{"formula": "La4BiNTe", "sg": "Cmcm", "xc": "r2SCAN+rVV10", "electrons per atom (filled shells, Te 5p)": 4.3, "band centre from the Fermi level (filled shells, Te 5p) [eV]": -4.00}
{"formula": "CrTi3Sn2(PO4)6", "sg": "R3", "xc": "r2SCAN+U", "mean Bader charge (Cr) [e]": 2.00, "mean Bader charge (Ti) [e]": 2.41, "mean Bader charge (Sn) [e]": 1.56, "mean Bader charge (P) [e]": 3.90, "mean Bader charge (O) [e]": -1.49}